DFT results

The reaction F* + HfCl4 → Cl* + HfFCl3 on a-HfO₂ with 6.7 F/nm² (1.19 nm² cell) was studied in ωB97M-V//r2SCAN+rVV10 (remark: not checked against measurements; one patch of a glass that a learned potential made; the slab has a lower form), where its reaction energy to the adsorbed products, relative to the separated reactants equals -1.87 eV, its ΔE_r for non-interacting reactants going to non-interacting products equals 0.03 eV and its E_des of the gaseous product equals 1.90 eV. The reaction [C6H5O3P]H* + HfCl4 → [C6H5O3P]HfCl3* + HCl at a full inhibitor layer of phenylphosphonic acid (bound by PhPO3H2 + OH* → PC6H6O3* + H2O; 3.4 per nm²) on amorphous SiO2 with 4.1 OH per nm² (1.45 nm² cell) was studied in HSE06-D3(BJ)//r2SCAN+rVV10 (remark: not checked against measurements; a chelated product may be lower; one patch of a glass that a learned potential made; the slab has a lower form), where its ΔE_r for non-interacting reactants going to non-interacting products equals 0.19 eV. The reaction C4H10O3P* + H2O → BuPO3H2 + OH* at a full inhibitor layer of butylphosphonic acid (bound by BuPO3H2 → PC4H10O3* + ½ H2; 5.6 per nm²) on bare TiN(100) (1.78 nm² cell) was studied in RPBE//r2SCAN+rVV10 (remark: r2SCAN+rVV10 missed its lab check on layers' densities and losses), where its reaction energy to the adsorbed products, relative to the separated reactants equals 1.89 eV, its ΔE_r for non-interacting reactants going to non-interacting products equals -1.01 eV and its E_des of the gaseous product equals -2.90 eV. Within r2SCAN+rVV10, the reaction AlHMe2 → AlMe2* + H* (AlHMe2 = hydridodimethylaluminium) at a full inhibitor layer of aniline (bound by aniline → C6H6N* + ½ H2; 5.4 per nm²) on bare (111) face of copper (1.48 nm² cell) (remark: not checked against measurements; includes a rearrangement of the surface; other bonds change too; the inhibitors move aside, over an unknown barrier) is found to have a reaction energy to the adsorbed products, relative to the separated reactants of -0.50 eV. Within optB88-vdW//r2SCAN+rVV10, the reaction [C8H17S]* + Ru(EtCp)2 → EtCp* + [C8H17S]Ru(EtCp) (Ru(EtCp)2 = bis(ethylcyclopentadienyl)ruthenium) at a full inhibitor layer of 1-octanethiol (bound by OctSH → C8H17S* + ½ H2; 5.7 per nm²), less one molecule per cell, on bare Ru(0001) (1.57 nm² cell) (remark: not checked against measurements; the reference layer relaxed to a lower form) is found to have a reaction energy to the adsorbed products, relative to the separated reactants of 1.32 eV and a ΔE_r for non-interacting reactants going to non-interacting products of 3.23 eV.